First-principles data

formula, space group, case, theory, remark, result
Ca5Zn4Ge, P4/mmm, "(110) surface, 7.6 Å film", LDA, -, average DOS within approximately ±0.2 eV of the Fermi level 0.678 states/eV per atom
TaAl(10-10) surface, "P6_3/mmc, No. 194", 12.6 Å film, r2SCAN+SOC, -, average DOS within approximately ±0.2 eV of the Fermi level 0.530 states/eV per atom
ordered IrIn0.2Ga0.8, "P4/mmm, No. 123", -, r2SCAN+D3(BJ), -, average DOS within approximately ±0.2 eV of the Fermi level 0.246 states/eV per atom
Nb3Si2(100) surface, "P4/mbm, No. 127", 13.4 Å film, HSE06, -, average DOS within approximately ±0.2 eV of the Fermi level 0.435 states/eV per atom
WRu2Ga, P4/mmm, -, r2SCAN+SOC, -, average DOS within approximately ±0.2 eV of the Fermi level 0.589 states/eV per atom; average vF 4.851 10⁵ m/s
MgYAu2(110) surface, "P4/mmm, No. 123", 4.8 Å film, r2SCAN, doubtful, average DOS within approximately ±0.2 eV of the Fermi level 0.790 states/eV per atom
TiNbWAl(110) surface, "F-43m, No. 216", 11.2 Å film, HSE06, -, average DOS within approximately ±0.2 eV of the Fermi level 0.350 states/eV per atom
FeIr2Rh(110) surface, "Pmm2, No. 25", 6.5 Å film, r2SCAN, not the ground state, average DOS within approximately ±0.2 eV of the Fermi level 1.032 states/eV per atom; spin polarisation in the vicinity of the Fermi level -0.46 %; largest local magnetic moment (spin contribution) 3.161 μB
GeSb2Te4, R-3m, -, r2SCAN, -, average DOS within approximately ±0.2 eV of the Fermi level 0.317 states/eV per atom
TiMnSb(100) surface, "Pnma, No. 62", 13.4 Å film, r2SCAN, doubtful, average DOS within approximately ±0.2 eV of the Fermi level 0.475 states/eV per atom; spin polarisation in the vicinity of the Fermi level -57.31 %; largest local magnetic moment (spin contribution) 3.564 μB
Ti2TaZn, P4/mmm, "(110) surface, 6.8 Å film", r2SCAN, "doubtful: the cells may differ in a second way, such as a distortion that only some of them made, so their differences needn't come from the stated change", average DOS within approximately ±0.2 eV of the Fermi level 1.217 states/eV per atom
Ti4Fe2As3(010) surface, "Amm2, No. 38", 22.1 Å film, r2SCAN+rVV10, doubtful, average DOS within approximately ±0.2 eV of the Fermi level 0.548 states/eV per atom; spin polarisation in the vicinity of the Fermi level -30.42 %; largest local magnetic moment (spin contribution) 3.024 μB
Sc3RuPt2(110) surface, "P4/mmm, No. 123", 7.0 Å film, HSE06, -, average DOS within approximately ±0.2 eV of the Fermi level 0.484 states/eV per atom
TaW3Mo8, Immm, "(001) surface, 4.7 Å film", HSE06, doubtful, average DOS within approximately ±0.2 eV of the Fermi level 1.310 states/eV per atom
Pd2AuSi4(11-20) surface, "R-3m, No. 166", 9.7 Å film, HSE06, -, average DOS within approximately ±0.2 eV of the Fermi level 0.293 states/eV per atom
Nb5V, "C2/m, No. 12", -, TM, -, average DOS within approximately ±0.2 eV of the Fermi level 1.563 states/eV per atom